DFT results

Within r2SCAN+rVV10, NiAl(110) + 1.1 N/nm² (adsorbed on the bare surface) (0.92 nm² surface cell) (remark: from a provisional projection) is found to have a mean N-Al ICOHP (added N bonded to 3 Al and 2 Ni) of -4.65 eV, a mean N-Al bond order ICOBI (added N bonded to 3 Al and 2 Ni) of 0.56, a mean N-Ni ICOHP (added N bonded to 3 Al and 2 Ni) of -2.50 eV and a mean N-Ni bond order ICOBI (added N bonded to 3 Al and 2 Ni) of 0.31.
NH$_{3}$ adsorbed on Si(100)-(2×1) with one NH$_{2}$ and one H per dimer, all NH$_{2}$ on the same side of the row (molecular adsorbate, areal density 0.85 nm⁻²) was studied in RPA@PBEsol//r2SCAN+rVV10 (remark: not checked against measurements), where its adsorption energy (negative if bound) equals -0.31 eV.
Within RPBE ΔSCF on r2SCAN+rVV10 geometries, a surface Ru atom (bonded to 2 H and 9 Ru, and to N of the adsorbate; 0.1 Å above the adsorbate-free surface's top heavy atom) beside reacted NH2 (turned into NH3 (with H from the slab, on Ru)) on 1 ML H(fcc)/Ru(0001) (at a coverage of 0.99/nm²) (remark: other products may be lower) is found to have a core-level Ru 3d5/2 binding energy (from the Fermi level, calibrated to one measured line) of 279.97 eV and a core-level Ru 3d5/2 binding-energy shift (relative to the substrate's own line) of -0.03 eV.
Within ωB97M-V//ωB97X-D3(BJ), the gas-phase dissociative electron attachment e⁻ + YCl2(OiPr) → YCl(OiPr) + Cl⁻ (remark: not checked against measurements) is found to have a thermochemical threshold energy at 0 K of 1.78 eV.
Within PBE0-D3(BJ), gaseous [AlMe2Et]2 is found to have a dipole moment of 0.26 D, a HOMO energy of -7.08 eV, a calculated HOMO-LUMO gap of 6.71 eV, a zero-point energy of 719.4 kJ/mol, a standard entropy at 298 K of 558 J/(mol K) and a harmonic wavenumber of the strongest infrared band of 773 cm-1.
the reaction Al(CH2CHCH2)Cl* → Al(CH2CHCH2)* + Cl* on Al/Co-terminated CoAl(110) was studied in harmonic transition-state theory on r2SCAN+rVV10//rev-vdW-DF2 (remark: the same calculation in rev-vdW-DF2 missed its lab check on barriers; the slab's lower magnetic state isn't used), where its log10 of the forward rate constant in s⁻¹ (200 °C) equals 8.5, its log10 of the forward rate constant in s⁻¹ (300 °C) equals 9.1, its log10 of the forward rate constant in s⁻¹ (400 °C) equals 9.6 and its log10 of the backward rate constant in s⁻¹ (300 °C, per site at unit coverages) equals 9.4.
Within HSE06 ΔSCF on r2SCAN geometries, Sb incorporated on the Zr sublattice in monoclinic zirconium dioxide (charge +1, atom: O with 1 Sb at 2.03 Å and 3 Zr at 2.26 to 2.45 Å, 2.0 Å from the defect) (remark: such values missed their lab check) is found to have a core-level O 1s binding-energy shift (relative to the same site in the perfect crystal) of 0.64 eV and a core-level O 1s binding-energy shift (relative to the mean over O's sites in the perfect crystal) of 0.89 eV.
Within r2SCAN+rVV10, anatase TiO$_{2}$:Sc,Ta (4 Sc and 4 Ta at Ti sites, 8-formula-unit cell) (lowest-energy config. found, stress = 0, SG P2/c) (remark: not checked against measurements) is found to have a calculated band gap of 4.21 eV.
Ca/Zr co-substituted wurtzite AlN with cation-site fractions of 8.33% Ca and 8.33% Zr ((0001) film, -2% biaxial strain, one Al$_{40}$Ca$_{4}$Zr$_{4}$N$_{48}$ SQS, single-domain) was studied in r2SCAN meta-GGA (remark: the same calculation in r2SCAN+rVV10 missed its lab check), where its piezoelectric constant d33,f of a clamped film (along its normal) equals 3.66 pm/V.
An N atom (in H3NSi3; bonded to 3 Si, and to Ir of the surface) of reacted trisilylamine (split into H3NSi3 (on Ir) and 6 × H (on Ir)) on clean Ir(111) (at a coverage of 0.98/nm²) was studied in PBEsol ΔSCF on r2SCAN+rVV10 geometries (remark: its lab check passed, but had no case like this; other products may be lower), where its core-level N 1s binding energy (from the Fermi level, calibrated to one measured line) equals 397.68 eV.
Within transition-state theory with Eckart tunneling on PBE0-D3(BJ)//ωB97X-D3(BJ), the homogeneous gas-phase silylation step SiBr$_{4}$ + Si$_{2}$H$_{6}$ → SiH$_{3}$SiBr$_{3}$ + SiH$_{3}$Br (remark: not checked against measurements) is found to have a log10 of the rate constant in cm³ molecule⁻¹ s⁻¹ (100 °C, high-pressure limit) of -46.8, a log10 of the rate constant in cm³ molecule⁻¹ s⁻¹ (200 °C, high-pressure limit) of -39.8, a log10 of the rate constant in cm³ molecule⁻¹ s⁻¹ (300 °C, high-pressure limit) of -35.3 and a log10 of the rate constant in cm³ molecule⁻¹ s⁻¹ (400 °C, high-pressure limit) of -32.1.
WOF4 adsorbed on Si-terminated tetragonal WSi2(112) was studied in r2SCAN+rVV10//rev-vdW-DF2 (remark: the same calculation in rev-vdW-DF2 missed its lab check on binding energies), where its harmonic free energy of adsorption at 10 Pa (200 °C) equals 0.60 eV, its harmonic free energy of adsorption at 10 Pa (300 °C) equals 0.85 eV and its harmonic free energy of adsorption at 10 Pa (400 °C) equals 1.09 eV.
Within LAK on r2SCAN geometries, an O atom (bonded to 1 Ga and 2 Zn; 2.91 Å from the defect) at an O vacancy holding one H (charge -1; as H on metal; the missing O was bonded to 4 Zn; nearest metals Zn at 1.1 Å, Zn at 1.6 Å, Zn at 2.2 Å, Zn at 3.2 Å and Zn at 3.3 Å) in amorphous 1:1:4 indium-gallium-zinc oxide (remark: such values missed their lab check; a learned potential made the glass; metals trap two of the electrons, and in HSE06 such forms are almost never as stable as charge +1; includes a lasting rearrangement of the glass) is found to have a quadrupole coupling C_Q of ¹⁷O of -4.51 MHz.
a free-standing (10-10) film of 6 cation layers cut from wurtzite (P63mc) ZnO (2×1 cell, with 5 H2O taken up on each face per 34 Å² cell) was studied in r2SCAN+rVV10 (remark: not checked against measurements), where its mean bond length of O bound to 3 cations (at the surface) equals 1.92 Å, its mean Bader charge of O bound to 3 cations (at the surface) equals -1.27 e, its mean bond length of O bound to 4 cations (at the surface) equals 1.96 Å, its mean Bader charge of O bound to 4 cations (at the surface) equals -1.27 e, its mean bond length of OH bound to 1 cation (at the surface) equals 1.93 Å and its mean Bader charge of OH bound to 1 cation (at the surface) equals -0.67 e.
Within r2SCAN+rVV10, B-doped layered hexagonal Al$_{0.67}$Sc$_{0.33}$N (16.7% of cation sites, layers held flat) (epitaxial constraint: wurtzite-phase (0001), biaxial strain +1%, single quasirandom configuration, Al$_{24}$Sc$_{16}$B$_{8}$N$_{48}$) is found to have a mean Bader charge of Al of 2.50 e, a mean Bader charge of Sc of 1.88 e, a mean Bader charge of B of 2.24 e and a mean Bader charge of N of -2.25 e.
polar Pca2₁ HfO$_{2}$ containing Al on 6.25% of cation sites together with compensating O-site vacancies on 1.56% of O sites (biaxially strained (0%) (001) film, single Hf$_{30}$Al$_{2}$O$_{63}$ SQS, coherent polarization reversal through the tetragonal structure) was studied in HSE06 on r2SCAN+rVV10 geometries (remark: not checked against measurements; the tetragonal structure is distorted), where its switching barrier equals 54.7 meV per formula unit.
Within r2SCAN+rVV10, Zr incorporated on the Ge sublattice in cristobalite-like germanium diselenide (I$\bar{4}$2d) is found to have a distance from the Zr atom to its nearest neighbour, Se (charge 0) of 2.56 Å, a displacement of the Zr atom from the lattice site (charge 0) of 0.02 Å, a distance from the Zr atom to its nearest neighbour, Se (charge -2) of 2.58 Å and a displacement of the Zr atom from the lattice site (charge -2) of 0.45 Å.
Mn incorporated on the Al sublattice in zinc-blende aluminum arsenide was studied in r2SCAN meta-GGA, where its unpaired electrons (charge 0) equals 4, its unpaired electrons (charge -1) equals 5, its local moment on the Mn atom (charge 0, in its PAW sphere) equals 4.03 μB and its local moment on the Mn atom (charge -1, in its PAW sphere) equals 4.25 μB.
Within r2SCAN meta-GGA, an O atom (bonded to 3 In and 1 Ga; 3.89 Å from the defect) at interstitial H (charge +1; as a hydroxyl; nearest metals In at 2.6 Å, In at 2.7 Å, In at 2.7 Å, In at 3.0 Å and Ga at 3.0 Å) in amorphous In-Ga-O with In:Ga = 1:1 (remark: not checked against measurements; a learned potential made the glass; includes a lasting rearrangement of the glass; without the cell's charged background, about 0.2 eV higher per unit of positive charge; with the core hole its sign may differ) is found to have an initial-state O 1s binding-energy shift (relative to its element's mean in the defect-free film) of 0.19 eV and an initial-state O 1s binding-energy shift (relative to the same atom without the defect) of 0.15 eV.
The etch step HCl(g) → Cl (on 3 Re) + H (on 3 Re) (HCl breaking its H-Cl bond) on bare Re(0001) (1.05 nm² cell) was studied in r2SCAN+rVV10 (remark: not checked against measurements; the saddle may be that of another motion), where its activation barrier (from the adsorbed state) equals 0.01 eV, its transition-state energy (relative to the separated reactants) equals -0.39 eV, its reverse barrier equals 2.20 eV and its overall barrier (largest rise from any state to a later one) equals 0.01 eV.
Within rev-vdW-DF2, the reaction Pt(CH3)(CO)2* → Pt(CO)2* + CH3* on Si-terminated PtSi(011) (axes b < a < c) (remark: this method puts whole depositions too far uphill) is found to have a reaction energy (each species adsorbed separately) of -1.66 eV.
Within HSE06 on r2SCAN geometries, Al on Si's site at the Si core of the basal 90° Shockley partial in SiC (P63mc) (4H polytype, Burgers vector 1/3⟨1-100⟩, line along ⟨11-20⟩, glide plane (0001), core structure: glide set, with the double-period reconstruction, one defect per 12.3 Å of line) (remark: not checked against measurements) is found to have a most stable charge state (at the core, Fermi level at mid-gap) of -1 e, a most stable charge state (in the bulk, Fermi level at mid-gap) of -1 e and a transition level above the bulk valence band (+1/-1, at the core) of 1.20 eV.
Within DFT-LDA, wurtzite-type AlN containing 8.33 at.% substitutional arsenic on an anion basis (relaxed lattice, Al$_{48}$N$_{44}$As$_{4}$ simulation cell) is found to have a longitudinal sound speed along c at open circuit of 10.39 km/s.
Within B2GP-PLYP-D3(BJ)//ωB97X-D3(BJ), I atom elimination from BH$_{2}$I upon gas-phase electron capture to leave the BH$_{2}$⁻ anion (remark: not checked against measurements; a ground state's spin is unsure) is found to have a thermochemical threshold energy at 0 K of 3.48 eV.